Simulation summary

CH7B3O (P-1) was studied in DD-r2SCANH, where its computed band gap equals 7.91 eV.
PtNi2 (P-3m1) (lattice parameters set to Ir2Pt values) was studied in PBEsol+DMFT, where its computed band gap equals 0.00 eV.
Within DFT-r2SCAN, AgLiNi4Zr4 (P4/mbm) is found to have a computed band gap of 0.00 eV.
PbTaY (P4/nmm) was studied in DFT-HSE06, where its computed band gap equals 0.00 eV.
ZnSc2GeO5 (P3m1) was studied in revTPSS, where its computed band gap equals 1.74 eV.
GaIn2La3 (P-3m1) (-0.8% (11-20) biaxial strain) was studied in r2SCAN+rVV10, where its computed band gap equals 0.00 eV.
6H-ZnS (P63mc) was studied in DFT-r2SCAN, where its computed band gap equals 2.74 eV. As measured, ZnS (P63mc) has a band gap of 3.84 eV (6H).
HfTiSn4Al6 (I-42m) was studied in DFT-HSE06, where its computed band gap equals 0.00 eV.
W3MoSi2 (Fmm2) (+2% uniaxial strain along [100]) was studied in MS2, where its computed band gap equals 0.00 eV.
NiCuSbS3 (P212121) (+1% (001) biaxial strain) was studied in DFT-HSE06, where its computed band gap equals 1.45 eV.
ZnSc2GdN (P4/mmm) was studied in mBEEF, where its computed band gap equals 0.00 eV.
Within DD-r2SCANH, C10H10O4Te2 (P-1) (at 1 GPa) is found to have a computed band gap of 4.33 eV.
Hf3Ta5 (P4/mmm) was studied in LAK, where its computed band gap equals 0.00 eV.
Au3Ag2MgSr (C2) was studied in HSE12s, where its computed band gap equals 0.00 eV.
Within DFT-r2SCAN, In4NPSb2 (R3m) (-3% (0001) biaxial strain) is found to have a computed band gap of 0.00 eV.
Within DFT-PBEsol, Sn3VN (C2/m) is found to have a computed band gap of 0.00 eV.
Within DFT-HSE06, GeSc4STe6 (P-3m1) is found to have a computed band gap of 0.61 eV.
Ag6Ti2HfMg3 (Cmmm) (uniaxial strain ε = -1% along [100]) was studied in HISS, where its computed band gap equals 0.00 eV.
NbRbCl6 (C2/m) was studied in DFT-HSE06, where its computed band gap equals 3.28 eV.
Within DFT-PBEsol, WO3 (P-421m) (+3% shear deformation between [110] and [001]) is found to have a computed band gap of 1.08 eV. In the lab, WO3 (P21/c) shows a band gap of 2.6 eV (n-type).
CdCu2GeTe4 (I-4) (-3% (001) biaxial strain) was studied in DFT-HSE06, where its computed band gap equals 0.41 eV.
Within PBEsol+SOC, WPbS2Se2 (P-3m1) is found to have a computed band gap of 0.00 eV.
Within DFT-HSE06, Zn2Pb4MgTe7 (Imm2) (lattice parameters set to MgCd4Zn2Te7 values) is found to have a computed band gap of 0.52 eV.
FeSc3O6 (Cmc21) (ferromagnetic (001) planes stacked antiferromagnetically) was studied in DFT-HSE06, where its computed band gap equals 4.04 eV.